A neutral Pb atom on Ge's site in Cl-covered Ge(001)-2×1 (1.28 nm² cell) was studied in rev-vdW-DF2//r²SCAN+rVV10 (remark: r2SCAN+rVV10 missed its lab check), where its ΔE_seg (L9 → L6), <0 favourable equals -0.02 eV. Within HSE06-D3(BJ)//r²SCAN+rVV10, a neutral Sn atom on C's site in H-covered 2×1 reconstruction of diamond(001) (A = 1.01 nm² per surface cell) (remark: r2SCAN+rVV10 missed its lab check; includes a rearrangement of the surface) is found to have a ΔE_seg (L9 → L6), <0 favourable of -0.09 eV.